Computed values

crystal	symmetry	case	functional	remark	electron affinity [eV]	experiment
GeO4Zr(100)	#119	7.7-Å-thick slab	PBE	-	3.98	-
hafnium tin sulfide HfSnS4	-	two-dimensional crystal	PBEsol	-	6.26	-
AsGaInSb(11-20)	#160	8.8-Å-thick slab	RPBE	-	3.89	-
diamond-cubic Ge	Fd-3m	(311) surface, 8.7 Å film, hydrogen-capped	PBE	-	3.71	-
indium gallium nitride InGaN2	#156	(11-20)-oriented surface, 8.4-Å-thick slab	HSE06@PBE	-	4.43	-
3R-MoS2	R3m	sheet, 2 layers	LDA	doubtful	4.24	MoS2 (P63/mmc): electron affinity = 4 eV
wurtzite CSi(10-10)	-	8.0 Å film with H-terminated surfaces	RPBE	-	1.93	-
rutile HfO2(001)	#136	8.0-Å-thick slab	PBEsol	-	1.99	HfO2 (phase not stated): electron affinity = 2.5 eV
GeSi2(010)	#74	5.8 Å film with H-terminated surfaces	PBEsol	-	3.25	-
scandium copper aluminum oxide ScCu2AlO4	#164	(11-20)-oriented surface, 4.5-Å-thick slab	LDA	-	3.07	-
BiSbSe3	#160	two-dimensional crystal, 1 ML	PBE+D3	doubtful	4.88	-
SbScSe2Te	#160	two-dimensional crystal, 1 ML	PBE+D3(BJ)	doubtful	4.97	-
chalcopyrite CuInSe2(110)	#122	4.1-Å-thick slab	LDA	-	4.13	CuInSe2 (chalcopyrite, I-42d): electron affinity = 4.6 eV (p-type)
Pb5S4Se(11-20)	#166	8.4-Å-thick slab	PBE	-	3.32	-
layered hexagonal AlN(11-20)	-	6.6-Å-thick slab	PBEsol	-	2.88	AlN (P63mc): electron affinity = 1.9 eV
CdZnPF	P-6m2	(11-20) surface, 8.1 Å film	PBEsol	-	4.14	-
Ga2SeTe	#156	two-dimensional crystal, 1 ML	PBE+D3(BJ)	doubtful	4.17	-
zinc telluride ZnTe	#181	(10-10)-oriented surface, 9.9-Å-thick slab	PBEsol	-	3.94	ZnTe (cubic, F-43m): electron affinity = 3.53 eV (298 K)
O4SiZr(100)	#119	3.7-Å-thick slab	PBEsol	-	3.58	-
Pb2SSe(100)	#129	6.4-Å-thick slab	LDA	-	4.24	-
yttrium scandium nitride YScN2	-	(100) thin film, ~8 Å thick ({110} of the parent cubic lattice), outermost Y replaced by Ga	PBE	-	4.47	-
gallium aluminum arsenide Ga2AlAs3	#156	(11-20)-oriented surface, 4.1-Å-thick slab	r2SCAN	-	3.62	-
Cd5S4Se(100)	#44	6.2-Å-thick slab	PBEsol	-	4.12	-
HfSiC2	R3m	(11-20) surface, 6.6 Å film	PBE0@PBE	-	2.28	-